Computed values

crystal & symmetry & case & functional & result \\
\hline
SO3 & P21/c & H substituting for O (site 1 of 3), 1 in 24 & SevenNet-l3i5+D3(BJ) (machine-learned potential) & substitution energy 2.15 eV \\
InGa4Bi intermetallic & - & slab model of the (11-20) surface, about 7 Å thick, with zinc in place of the outermost gallium & DFT (PBEsol) & mean distance to the nearest neighbour 2.808 Å; height between the outermost atoms 5.151 Å; distance from a replaced site to the nearest atom of the rest of the film 2.695 Å \\
monoclinic Y3SnTe2 (yttrium tin telluride) & C2/m & Bi_{Y} (site 2 of 2), site fraction 1/15 & HSE06 hybrid DFT & density of states within about 0.4 eV of the Fermi level 0.291 states/eV per atom \\
orthorhombic HfCoSi (hafnium cobalt silicide) & Pnma & Al_{Co}, 25% Al-doped & DFT-LDA & density of states within about 0.4 eV of the Fermi level 0.554 states/eV per atom \\